Calculated properties

PBEsol on HSE06 geometries gives Ni_{Ti} in rutile titanium dioxide (charge -2, spin 1, about D2h symmetry, nucleus: Ni with 6 O at 2.04 to 2.05 Å, part of the defect and with the most spin) (remark: transition-metal guests' couplings missed their lab check; much of the isotropic part may be the PAW potential's error; the orbital term is left out, and may be large) an isotropic ⁶¹Ni hyperfine interaction of 55.6 MHz.